Calculated properties

PBEsol on HSE06 geometries gives the iron-nitrogen pair (Fe_{Ga}–N_{i}) in wurtzite GaN (P63mc, #186) (charge -1, spin 3/2, about Cs symmetry, nucleus: Ga with 5 N at 1.92 to 2.03 Å, 3.17 Å from the atom with the most spin) a CQ(⁶⁹Ga) of 28.3 MHz and an atomic spin population (Voronoi partitioning) of 0.004 electrons.